tetragonal HfO4Sn [P-4m2, no. 115] by r2SCAN (remark: doubtful: it includes the strain energy of another functional's geometry) -> energy of formation -2.82 eV/atom
rhombohedral Sb2Se2Te [R3m, no. 160] by PBE+D3(BJ) (remark: without LO-TO splitting) -> top optical phonon 191 cm-1